First-principles data

WRuC (R3m, rhombohedral); PET-MAD-S 1.6 (machine-learned potential); lowest zone-centre optic mode frequency (negative when imaginary): 152.8 cm⁻¹
Pb3NBi (Pm-3m, cubic); PET-OMAD-S (machine-learned potential); lowest zone-centre optic mode frequency (negative when imaginary): -156.8 cm⁻¹
2H-zinc(II) sulfide; PET-OMat-S+D3(BJ) (machine-learned potential); lowest zone-centre optic mode frequency (negative when imaginary): 69.42 cm⁻¹
boron subphosphide (B6P) (R-3m, rhombohedral); AM05; lowest zone-centre optic mode frequency (negative when imaginary): 324.4 cm⁻¹
Sn3In2O6 (I4/mmm); r2SCAN; lowest zone-centre optic mode frequency (negative when imaginary): -160.1 cm⁻¹
Ge2CO2, 2D sheet, both in-plane lattice constants changed by +3%; PBEsol; lowest zone-centre optic mode frequency (negative when imaginary): 171.0 cm⁻¹
ZrSn3S8 (R-3m, rhombohedral); PBE; lowest zone-centre optic mode frequency (negative when imaginary): -25.56 cm⁻¹
InTe (R3m); PBE+D3(BJ); lowest zone-centre optic mode frequency (negative when imaginary): 33.39 cm⁻¹